{"compound": "low-cristobalite SiO2(101) (single-silanol coverage: 4.9 nm⁻²)", "system": "band of the rock of CH3 bonded to Si (the highest in wavenumber of 3 such; 3 modes per cell) at the reacting site before the step O-SiMe3* + [AlMe2(OiPr)]2 → O-Al2Me3(OiPr)2* + SiMe4 (earlier: SiMe3(NMe2) binds at O-H and loses NMe2 as HNMe2), 1.6 nm² cell", "method": "GGA-PBEsol", "remark": "not checked against measurements; rough, from few k-points", "total in-plane IR intensity per cell (both components added) [km/mol]": 350}